DFT results

Zr3Ni7As4 (C2/m) was studied in DFT-r2SCAN, where its mean interband ε″ (800–2500 nm) equals 32. Within DFT-r2SCAN, Co5Sc2B4 (Fmmm) is found to have a shear modulus of elasticity of 121 GPa, an elastic modulus of 306 GPa, a negative ratio of transverse to axial strain of 0.26, a density of 6.25 g/cc, a modulus of hydrostatic compression of 211 GPa and an AU of 0.21.